DFT results

r2SCAN gives Ce2V2C3 [No. 12] a density of 6.95 g/cc, a formation energy ΔEcp relative to the most competing phases of 20 meV/atom, a cohesive energy of 6.19 eV/atom and a density of states at the Fermi energy of 1.00 per eV per atom.